Compound; Case; Theory; Remark; Nuclear quadrupole interaction constant C_Q(¹¹⁵In) [MHz]; EFG asymmetry parameter η
a-InGaZnO4 obtained at a quenching rate of 3 K ps⁻¹; "In atom (bonded to 6 O; 2.78 Å from the defect) at an O vacancy (charge +2; the missing O was bonded to 2 In, 1 Ga and 1 Zn; nearest metals In at 2.0 Å, Zn at 2.1 Å, Ga at 2.3 Å, In at 2.8 Å and In at 2.8 Å)"; r2SCAN; "such values missed their lab check, which had only other elements; a learned potential made the glass; includes a lasting rearrangement of the glass"; 325; 0.45